r2SCAN + T-matrix and Boltzmann transport run on 3C-SiC (F-43m), P on Si's site, charge +1, no free-carrier scattering, 1e20 defects/cm³ (remark: this method missed its lab check on dopants that give free carriers; the defect's scattering is probably a little low) finished: phononic thermal conductivity k_ph at 200 K = 890 W/(m K), phononic thermal conductivity k_ph at 400 K = 328 W/(m K), phononic thermal conductivity k_ph at 600 K = 201 W/(m K)
r2SCAN + T-matrix and Boltzmann transport run on hexagonal gallium nitride, P atom occupying a Ga lattice site, defects of charge +2 at 1×10²⁰ cm⁻³, no scattering by free electrons or holes, mean over crystal directions (remark: this method missed its lab check on dopants that give free carriers; the defect's scattering is probably a little low) finished: phononic thermal conductivity k_ph at 200 K = 238 W/(m K), phononic thermal conductivity k_ph at 400 K = 108 W/(m K), phononic thermal conductivity k_ph at 600 K = 72.8 W/(m K)
PBEsol (partly with r2SCAN force constants) + T-matrix and Boltzmann transport run on diamond-cubic germanium (Fd-3m), substitutional As, 1×10²⁰ cm⁻³ of defects in the +1 charge state, neglecting phonon-carrier scattering (remark: the same calculation in r2SCAN missed its lab check on dopants that give free carriers; the host's gap nearly or wholly closes in this functional) finished: phononic thermal conductivity k_ph at 200 K = 75.6 W/(m K), phononic thermal conductivity k_ph at 400 K = 35.0 W/(m K), phononic thermal conductivity k_ph at 600 K = 21.9 W/(m K)
PBEsol (partly with r2SCAN force constants) + T-matrix and Boltzmann transport run on MgO (Fm-3m), Rh on Mg's site, charge +1, no free-carrier scattering, 1e20 defects/cm³ (remark: the same calculation in r2SCAN missed its lab check on dopants that give free carriers; the defect's scattering is probably a little low) finished: phononic thermal conductivity k_ph at 200 K = 60.0 W/(m K), phononic thermal conductivity k_ph at 400 K = 31.9 W/(m K), phononic thermal conductivity k_ph at 600 K = 21.0 W/(m K)
PBEsol (partly with r2SCAN force constants) + T-matrix and Boltzmann transport run on zinc-blende gallium antimonide, F atom occupying a Sb lattice site, 1×10²⁰ cm⁻³ neutral defects, fluorine relaxed off-site into a vacancy–interstitial-like configuration (remark: the same calculation in r2SCAN missed its lab check; from a small supercell, whose images affect the defect strongly; the host's gap nearly or wholly closes in this functional; sensitive to a small gap between the defect's levels) finished: phononic thermal conductivity k_ph at 200 K = 13.3 W/(m K), phononic thermal conductivity k_ph at 400 K = 8.35 W/(m K), phononic thermal conductivity k_ph at 600 K = 6.13 W/(m K)
HSE06 (partly with r2SCAN force constants) + T-matrix and Boltzmann transport run on cubic BAs (F-43m), Zr on B's site, charge +1, Zr relaxed off the site, no free-carrier scattering, 1e20 defects/cm³ (remark: the same calculation in r2SCAN missed its lab check on dopants that give free carriers; from a small supercell, whose images affect the defect strongly) finished: phononic thermal conductivity k_ph at 200 K = 143 W/(m K), phononic thermal conductivity k_ph at 400 K = 86.2 W/(m K), phononic thermal conductivity k_ph at 600 K = 68.9 W/(m K)
r2SCAN + T-matrix and Boltzmann transport run on zinc-blende InAs (F-43m), vacancy on As's site, charge +1, no free-carrier scattering, 1e20 defects/cm³ (remark: this method missed its lab check on dopants that give free carriers; the defect's scattering is probably a little low; the host's gap nearly or wholly closes in this functional; a lower structure may have been missed; this charge state may not be the stable one) finished: phononic thermal conductivity k_ph at 200 K = 10.7 W/(m K), phononic thermal conductivity k_ph at 400 K = 6.51 W/(m K), phononic thermal conductivity k_ph at 600 K = 4.76 W/(m K)
PBEsol (partly with r2SCAN force constants) + T-matrix and Boltzmann transport run on bixbyite In2O3 (Ia-3), Mo on In's site, C2-symmetric In site, charge +3, no free-carrier scattering, 1e20 defects/cm³ (remark: the same calculation in r2SCAN missed its lab check on dopants that give free carriers; the defect's scattering is probably a little low) finished: phononic thermal conductivity k_ph at 200 K = 15.9 W/(m K), phononic thermal conductivity k_ph at 400 K = 7.85 W/(m K), phononic thermal conductivity k_ph at 600 K = 5.47 W/(m K)
r2SCAN + T-matrix and Boltzmann transport run on tetragonal rutile tin dioxide, Fe at an interstitial site, orientation-averaged, defect charge +3, spin moment 5 μ_B, concentration 1·10²⁰ cm⁻³, neglecting scattering by free electrons and holes (remark: this method missed its lab check on dopants that give free carriers; the defect's scattering is probably a little low; leaves out scattering by the defect's spin or reorientation) finished: phononic thermal conductivity k_ph at 200 K = 36.5 W/(m K), phononic thermal conductivity k_ph at 400 K = 20.9 W/(m K), phononic thermal conductivity k_ph at 600 K = 15.0 W/(m K)
PBEsol (partly with r2SCAN force constants) + T-matrix and Boltzmann transport run on corundum-type gallium oxide, F atom occupying an O lattice site, defects of charge +1 at 1×10²⁰ cm⁻³, no scattering by free electrons or holes, mean over crystal directions (remark: the same calculation in r2SCAN missed its lab check on dopants that give free carriers; the defect's scattering is probably a little low) finished: phononic thermal conductivity k_ph at 200 K = 24.9 W/(m K), phononic thermal conductivity k_ph at 400 K = 10.6 W/(m K), phononic thermal conductivity k_ph at 600 K = 6.96 W/(m K)
r2SCAN + T-matrix and Boltzmann transport run on w-aluminum nitride, Ga atom occupying an Al lattice site, isotropic average, with 1e20 neutral defects per cm³ (remark: this method missed its lab check) finished: phononic thermal conductivity k_ph at 200 K = 286 W/(m K), phononic thermal conductivity k_ph at 400 K = 138 W/(m K), phononic thermal conductivity k_ph at 600 K = 94.0 W/(m K)
r2SCAN + T-matrix and Boltzmann transport run on zinc-blende indium phosphide, Pb atom occupying an In lattice site, 1×10²⁰ cm⁻³ of defects in the +1 charge state, neglecting phonon-carrier scattering (remark: this method missed its lab check on dopants that give free carriers; the defect's scattering is probably a little low) finished: phononic thermal conductivity k_ph at 200 K = 40.0 W/(m K), phononic thermal conductivity k_ph at 400 K = 22.2 W/(m K), phononic thermal conductivity k_ph at 600 K = 15.1 W/(m K)
r2SCAN + T-matrix and Boltzmann transport run on ZnInGaO4 (R3m), Zr on Ga's site, ordered model, charge +1, no free-carrier scattering, 1e20 defects/cm³, averaged over directions (remark: this method missed its lab check on dopants that give free carriers; the defect's scattering is probably a little low; the real, disordered material conducts heat much less well) finished: phononic thermal conductivity k_ph at 200 K = 40.0 W/(m K), phononic thermal conductivity k_ph at 400 K = 16.5 W/(m K), phononic thermal conductivity k_ph at 600 K = 10.5 W/(m K)
HSE06 (partly with r2SCAN force constants) + T-matrix and Boltzmann transport run on β-silicon nitride, Y atom occupying a Si lattice site, defects of charge -1 at 1×10²⁰ cm⁻³, no scattering by free electrons or holes, mean over crystal directions (remark: the same calculation in r2SCAN missed its lab check on dopants that give free carriers; the defect's scattering is probably a little low; this method makes the pure crystal's conductivity far too high) finished: phononic thermal conductivity k_ph at 200 K = 69.9 W/(m K), phononic thermal conductivity k_ph at 400 K = 46.4 W/(m K), phononic thermal conductivity k_ph at 600 K = 35.9 W/(m K)
r2SCAN + T-matrix and Boltzmann transport run on zinc-blende gallium arsenide, I atom occupying an As lattice site, 1×10²⁰ cm⁻³ of defects in the +2 charge state, neglecting phonon-carrier scattering (remark: this method missed its lab check on dopants that give free carriers; the defect's scattering is probably a little low) finished: phononic thermal conductivity k_ph at 200 K = 31.8 W/(m K), phononic thermal conductivity k_ph at 400 K = 18.5 W/(m K), phononic thermal conductivity k_ph at 600 K = 13.2 W/(m K)
HSE06 (partly with r2SCAN force constants) + T-matrix and Boltzmann transport run on diamond (carbon), substitutional As, 1×10²⁰ cm⁻³ of defects in the +1 charge state, neglecting phonon-carrier scattering (remark: the same calculation in r2SCAN missed its lab check on dopants that give free carriers; from a small supercell, whose images affect the defect strongly) finished: phononic thermal conductivity k_ph at 200 K = 1030 W/(m K), phononic thermal conductivity k_ph at 400 K = 566 W/(m K), phononic thermal conductivity k_ph at 600 K = 491 W/(m K)
PBEsol (partly with r2SCAN force constants) + T-matrix and Boltzmann transport run on cubic aluminum phosphide, Si at an interstitial site, 1×10²⁰ cm⁻³ of defects in the +2 charge state, neglecting phonon-carrier scattering (remark: the same calculation in r2SCAN missed its lab check on dopants that give free carriers; the defect's scattering is probably a little low) finished: phononic thermal conductivity k_ph at 200 K = 48.8 W/(m K), phononic thermal conductivity k_ph at 400 K = 27.7 W/(m K), phononic thermal conductivity k_ph at 600 K = 19.9 W/(m K)
PBEsol (partly with r2SCAN force constants) + T-matrix and Boltzmann transport run on α-alumina (R-3c), Fe at an interstitial site, defects of charge +2 at 1×10²⁰ cm⁻³, no scattering by free electrons or holes, mean over crystal directions (remark: the same calculation in r2SCAN missed its lab check on dopants that give free carriers; the defect's scattering is probably a little low) finished: phononic thermal conductivity k_ph at 200 K = 48.5 W/(m K), phononic thermal conductivity k_ph at 400 K = 21.2 W/(m K), phononic thermal conductivity k_ph at 600 K = 14.2 W/(m K)
HSE06 (partly with r2SCAN force constants) + T-matrix and Boltzmann transport run on c-boron nitride, As atom occupying a N lattice site, 1×10²⁰ cm⁻³ of defects in the +2 charge state, neglecting phonon-carrier scattering (remark: the same calculation in r2SCAN missed its lab check on dopants that give free carriers; the defect's scattering is probably a little low; rough, as its electronic state depends on the k-points; the force constants are rough) finished: phononic thermal conductivity k_ph at 200 K = 427 W/(m K), phononic thermal conductivity k_ph at 400 K = 236 W/(m K), phononic thermal conductivity k_ph at 600 K = 208 W/(m K)
PBEsol (partly with r2SCAN force constants) + T-matrix and Boltzmann transport run on silicon-I, substitutional N, 1×10²⁰ cm⁻³ of defects in the +1 charge state, neglecting phonon-carrier scattering (remark: the same calculation in r2SCAN missed its lab check on dopants that give free carriers) finished: phononic thermal conductivity k_ph at 200 K = 168 W/(m K), phononic thermal conductivity k_ph at 400 K = 72.5 W/(m K), phononic thermal conductivity k_ph at 600 K = 46.8 W/(m K)
r2SCAN + T-matrix and Boltzmann transport run on zinc-blende Ge0.5Si0.5, vanadium atom occupying a Si lattice site, ordered cell, 1 × 10²⁰ defects per cm³, each with charge -1 and 2 unpaired electrons, no phonon scattering by free carriers (remark: this method missed its lab check on dopants that give free carriers; leaves out scattering by the defect's spin or reorientation; the real, disordered material conducts heat much less well) finished: phononic thermal conductivity k_ph at 200 K = 71.3 W/(m K), phononic thermal conductivity k_ph at 400 K = 41.6 W/(m K), phononic thermal conductivity k_ph at 600 K = 31.1 W/(m K)
HSE06 (partly with r2SCAN force constants) + T-matrix and Boltzmann transport run on zinc-blende gallium phosphide (F-43m), Cu atom occupying a Ga lattice site, 1×10²⁰ cm⁻³ of defects in the -2 charge state, neglecting phonon-carrier scattering (remark: the same calculation in r2SCAN missed its lab check on dopants that give free carriers; the defect's scattering is probably a little low; the change in the bonds probably reaches beyond the atoms calculated) finished: phononic thermal conductivity k_ph at 200 K = 124 W/(m K), phononic thermal conductivity k_ph at 400 K = 61.6 W/(m K), phononic thermal conductivity k_ph at 600 K = 40.0 W/(m K)